Simulation summary

Q: What does r²SCAN give for the (10-10) face of Zr4MoC4N [P63/mmc, no. 194]?
A: The surface energy σ is 2.7 J/m².